* fully dehydroxylated α-quartz SiO2(0001) surface terminated by siloxane bridges, reaction NH3 → NH2* + H* (dissociative adsorption), cell area 1.44 nm²: HSE06-D3(BJ)//r²SCAN+rVV10 (remark: not checked against measurements; another bond may react more easily; may be largely strain) ΔE_rxn (separated reactants → product) 1.72 eV
* (111) face of TiN with NH filling all positions of the missing next nitrogen layer, Xe atom (no bond to the surface) of reacted XeF2 (split into Xe (with no bond to the surface) and 2 × F (on Ti)), coverage = 1.08/nm2: PBEsol ΔSCF on r²SCAN+rVV10 geometries (remark: its lab check passed, but had no case like this; an idealized termination; other products may be lower; the hole is probably overscreened in this small cell) Xe 3d5/2 binding energy (referenced to the Fermi level, calibrated to one measured line) 671.65 eV
* reaction NiCp(NO)* → Ni(NO)* + (Cp)* on Ni-terminated δ-Ni2Si(100) (axes b < a < c) precovered with 5.7 CH3 per nm², supercell area of 1.05 nm²: rev-vdW-DF2 (remark: this method missed its lab check on clean surfaces' barriers; the layer rearranges into a higher form than its reference, and a lower one may exist) activation energy from the adsorbed reactant 1.51 eV, transition-state level on the energy profile, with the gas-phase reactant as zero 0.05 eV
* MFM capacitor at V = 0 (film: Pca21 ZrO2 (111), both electrodes: Ru (0001)), 6 cation planes thick, hcp Ru strained to fit the film, abrupt single-domain model, polarization counted from cubic fluorite, with 1 O added for each outermost cation at its top interface, polarized toward the top interface: HSE06 band edges on the r²SCAN+rVV10 line-up (remark: this method missed its lab check) EC − EF at the interface that the polarisation points away from 2.04 eV, Φn (P pointing toward the interface) 2.56 eV, hole Schottky barrier height with polarization pointing away from the interface 3.48 eV, p-type Schottky barrier with polarisation pointing towards the interface 2.96 eV
* clean Ir(111), ordered monolayer of the thiol C12H23F3S (R-SH → RS* + ½ H2, R = 12,12,12-trifluorododecyl), 3.93 × 10¹⁴ molecules/cm², 1 per cell: optB88-vdW on rev-vdW-DF2 geometries (remark: not checked against measurements; noisy by about 0.05 eV) bare-substrate work function 5.76 eV
* baddeleyite-type hafnia, N_O–Li_i, charge -1, spin 1/2, on the O site with 4 Hf at a mean 2.20 Å, about C1 symmetry, nucleus: Hf with 7 O at 2.04 to 2.26 Å, 5.76 Å from the atom with the most spin: r²SCAN on HSE06 geometries (remark: this charge is never the stable one) local spin population from Voronoi analysis 0.016 electrons
* As dangling bond, one As, one Ga and one In backbond, near the Al2O3/In0.5Ga0.5As(001) interface with As-terminated In0.5Ga0.5As, 1.4 Å into the In0.5Ga0.5As from interface 2, the lower As-terminated (001) face of In0.5Ga0.5As against Al2O3, total charge 0, reaction: among the atoms of As-Cl + H2O, a step that breaks As-Cl, Al-O, Al-O and O-H and forms As-O, O-H, O-Al, Al-Cl and Al-O: RPBE (remark: one path at one site in one model; an end point may not be fully relaxed; the path dips below its start; not checked against measurements) total-energy change from initial to final state 1.42 eV
* HfZrO4 (Pc), Al on Hf's site next to N on O's site, polar orthorhombic phase, Hf and Zr in alternate (001) planes, charge +3, spin 1/2, on the O site with 2 Hf and 1 Zr at a mean 2.11 Å, about C1 symmetry, nucleus: Al with 4 O at 1.79 to 1.89 Å, 1 N at 1.94 Å, 1 Hf at 2.91 Å and 1 Zr at 2.93 Å, part of the defect, 1.94 Å from the atom with the most spin: r²SCAN on HSE06 geometries (remark: the isotropic part lacks core polarization) a_iso(²⁷Al) 31.0 MHz, b(²⁷Al) = (A∥ − A_iso)/2 4.90 MHz
* a-Si:H with 10 at.% H (H12Si108 model), reaction Si-Si + H2S → Si-SH + H-Si of one molecule with one Si-Si bond, at one 2.45 Å bond picked for a low product, with the attacked Si bonded to 1 H and 3 Si, and the leaving Si to 4 Si at angles of 109°, 119° and 122° to the bond: transition-state theory on r²SCAN+rVV10 (remark: not checked against measurements; a learned potential made the glass; other bonds change too; no tunnelling or back reaction) log₁₀(k0/s⁻¹) at 25 °C, with the zero-point term absorbed into the prefactor k0 13.5, log10(k/s⁻¹) at 400 °C, with the molecule already next to the bond 0.2, log₁₀(k0/s⁻¹) at 400 °C, with the zero-point term absorbed into the prefactor k0 12.6, log10(k/s⁻¹) at 900 °C, with the molecule already next to the bond 5.2, log₁₀(k0/s⁻¹) at 900 °C, with the zero-point term absorbed into the prefactor k0 12.4
* reaction WOCl4(g) + CH3OH(g) → W(s) + CO(g) + 1/2 O2(g) + 4 HCl(g): optB88-vdW//rev-vdW-DF2 (remark: this method missed its lab check, putting depositions too far uphill) reaction energy from total electronic energies 5.58 eV, reaction free energy at 200 °C with each gas at 1 bar 2.87 eV, reaction free energy at 300 °C with each gas at 1 bar 2.40 eV, reaction free energy at 400 °C with each gas at 1 bar 1.93 eV
* the gas-phase ligand exchange Si(CH2CH3)2(CH3)2 + Zn(C2H5)2 → Si(CH2CH3)3(CH3) + Zn(C2H5)(CH3): PW6B95-D3(BJ)//ωB97X-D3(BJ) (remark: not checked against measurements) enthalpy of activation at 298 K (singlet pathway, from separated reactants) 202.0 kJ mol⁻¹
* clean Au(111), ordered monolayer of the amine C6H7N (R-NH2 → RNH2*, R = phenyl), 4.58 × 10¹⁴ molecules/cm², 2 per cell: BEEF-vdW on rev-vdW-DF2 geometries (remark: not checked against measurements; without the herringbone reconstruction) bare-substrate work function 5.38 eV